1. YF3(010) with a single extra YF3 formula unit, added Y atom (originally bonded to 6 F) carrying 3 CH3 (the surface has 3 F fewer), 1.66 nm² surface cell: r2SCAN+rVV10 QTAIM charge of the Y atom 2.14 e, total net charge on the ligands (Bader) -1.96 e, displacement of the Y atom away from the surface -0.02 Å, shortest Y-surface bond distance, d_min 2.27 Å, number of remaining Y–surface bonds 3
2. bare bixbyite Y2O3(111) surface, top Y atom (originally bonded to 5 O) carrying 1 dmae (the surface has 1 H on its O atoms; dmae = 2-dimethylaminoethoxide), 1.94 nm² surface cell: r2SCAN+rVV10 (remark: a state may be metastable) QTAIM charge of the Y atom 2.20 e, total net charge on the ligands (Bader) -0.80 e, displacement of the Y atom away from the surface 0.05 Å, shortest Y-surface bond distance, d_min 2.16 Å, number of remaining Y–surface bonds 4